First-principles data

antifluorite Na2O, holes by HSE06+SOC (remark: The holes are so heavy that they may hop rather than move in bands, which the calculation assumes) -> Seebeck coefficient at 900 K and a carrier concentration of 1e+18 cm⁻³ 995 uV/K, Seebeck coefficient at 900 K and a carrier concentration of 1e+19 cm⁻³ 797 uV/K, Seebeck coefficient at 900 K and a carrier concentration of 1e+20 cm⁻³ 598 uV/K, Seebeck coefficient at 900 K and a carrier concentration of 1e+21 cm⁻³ 400 uV/K
C2H4N8O2Rb2 in No. 14, CB electrons by r²SCAN+SOC (remark: The electrons are so heavy that they may hop rather than move in bands, which the calculation assumes) -> Seebeck coefficient at 900 K and a carrier concentration of 1e+18 cm⁻³ -764 uV/K, Seebeck coefficient at 900 K and a carrier concentration of 1e+19 cm⁻³ -566 uV/K, Seebeck coefficient at 900 K and a carrier concentration of 1e+20 cm⁻³ -366 uV/K, Seebeck coefficient at 900 K and a carrier concentration of 1e+21 cm⁻³ -162 uV/K
MgHgTe2 in I-42d, holes by HSE06+SOC -> Seebeck coefficient at 900 K and a carrier concentration of 1e+18 cm⁻³ 642 uV/K, Seebeck coefficient at 900 K and a carrier concentration of 1e+19 cm⁻³ 444 uV/K, Seebeck coefficient at 900 K and a carrier concentration of 1e+20 cm⁻³ 252 uV/K, Seebeck coefficient at 900 K and a carrier concentration of 1e+21 cm⁻³ 100 uV/K
Ag2HgSiSe4 in No. 121, holes by r²SCAN+SOC (remark: The undoped crystal's own electrons and holes change the coefficient by 10 μV/K or more up to 10¹⁹ per cm³ at 600 K and up to 10²⁰ at 900 K, and the second set's often at heavier doping and lower temperature too. Those values, of which some even have their sign reversed, hang on the gap, and on giving electrons and holes the same relaxation time. r2SCAN usually makes a gap too narrow. HSE06 gives these bands a gap of 0.94 eV) -> Seebeck coefficient at 900 K and a carrier concentration of 1e+18 cm⁻³ -131 uV/K, Seebeck coefficient at 900 K and a carrier concentration of 1e+19 cm⁻³ 34 uV/K, Seebeck coefficient at 900 K and a carrier concentration of 1e+20 cm⁻³ 322 uV/K, Seebeck coefficient at 900 K and a carrier concentration of 1e+21 cm⁻³ 162 uV/K